First-principles data

Within HSE06 hybrid DFT, BaCa(O2)2 (space group #2) is found to have a high-frequency dielectric constant ε_∞ of 3.10, an optical index n of 1.76, a double refraction of 0.109, an electronic zero-frequency reflectivity R(0) of 0.076 and an electronic contribution to the polarizability of 8.91 Å³ per formula unit. huntite-type terbium aluminum borate was studied in HSE06 hybrid DFT, where its high-frequency dielectric constant ε_∞ equals 3.02, its optical index n equals 1.74, its double refraction equals 0.073, its electronic zero-frequency reflectivity R(0) equals 0.073 and its electronic contribution to the polarizability equals 17.3 Å³ per formula unit. Na3GaB4O9 (space group #11) was studied in r2SCAN meta-GGA, where its high-frequency dielectric constant ε_∞ equals 2.48, its lattice contribution to the permittivity ε_latt equals 3.41, its optical index n equals 1.57, its double refraction equals 0.066, its electronic zero-frequency reflectivity R(0) equals 0.050 and its electronic contribution to the polarizability equals 14.3 Å³ per formula unit. Within HSE06 hybrid DFT, AgIn5Se4S4 (space group #111) is found to have a high-frequency dielectric constant ε_∞ of 6.16, an optical index n of 2.48, a double refraction of 0.022, an electronic zero-frequency reflectivity R(0) of 0.181 and an electronic contribution to the polarizability of 56.6 Å³ per formula unit. Within HSE06 hybrid DFT, La2Ag2O2SeS (space group #99) is found to have a high-frequency dielectric constant ε_∞ of 6.10, an optical index n of 2.47, a double refraction of 0.078, an electronic zero-frequency reflectivity R(0) of 0.179 and an electronic contribution to the polarizability of 23.4 Å³ per formula unit. Experiment gives GeS2 (amorphous) a refractive index of 2.2 (at 589 nm). GeS2 (space group I-42d) was studied in r2SCAN meta-GGA, where its high-frequency dielectric constant ε_∞ equals 5.32, its lattice contribution to the permittivity ε_latt equals 2.72, its optical index n equals 2.31, its double refraction equals 0.045, its electronic zero-frequency reflectivity R(0) equals 0.156 and its electronic contribution to the polarizability equals 10.2 Å³ per formula unit. InBF4 (space group Pnma) was studied in HSE06 hybrid DFT, where its high-frequency dielectric constant ε_∞ equals 2.41, its optical index n equals 1.55, its double refraction equals 0.003, its electronic zero-frequency reflectivity R(0) equals 0.047 and its electronic contribution to the polarizability equals 7.05 Å³ per formula unit. Experiment gives MnFe2O4 (Fd-3m) a refractive index of 2.3 (jacobsite, at 589 nm). Within r2SCAN+U and HSE06, spinel Mn ferrite is found to have a high-frequency dielectric constant ε_∞ of 5.33, a lattice contribution to the permittivity ε_latt of 11.2, an optical index n of 2.31, a double refraction of 0.000, an electronic zero-frequency reflectivity R(0) of 0.156 and an electronic contribution to the polarizability of 10.9 Å³ per formula unit. Sr3GeO5 (space group #108) was studied in HSE06 hybrid DFT, where its high-frequency dielectric constant ε_∞ equals 3.29, its optical index n equals 1.81, its double refraction equals 0.018, its electronic zero-frequency reflectivity R(0) equals 0.084 and its electronic contribution to the polarizability equals 13.8 Å³ per formula unit. Ca3AsN (space group Pm-3m) was studied in HSE06 hybrid DFT, where its high-frequency dielectric constant ε_∞ equals 7.44, its optical index n equals 2.73, its double refraction equals 0.000, its electronic zero-frequency reflectivity R(0) equals 0.215 and its electronic contribution to the polarizability equals 17.3 Å³ per formula unit. Mn2VSbO6 (space group #14) was studied in r2SCAN+U and HSE06, where its high-frequency dielectric constant ε_∞ equals 4.48, its lattice contribution to the permittivity ε_latt equals 19.0, its optical index n equals 2.12, its double refraction equals 0.047, its electronic zero-frequency reflectivity R(0) equals 0.128 and its electronic contribution to the polarizability equals 13.9 Å³ per formula unit. In the lab, ZrF4 (monoclinic, C2/c) shows a refractive index of 1.59 (at 589 nm). α-zirconium fluoride was studied in r2SCAN meta-GGA, where its high-frequency dielectric constant ε_∞ equals 2.71, its lattice contribution to the permittivity ε_latt equals 8.27, its optical index n equals 1.65, its double refraction equals 0.003, its electronic zero-frequency reflectivity R(0) equals 0.060 and its electronic contribution to the polarizability equals 5.25 Å³ per formula unit.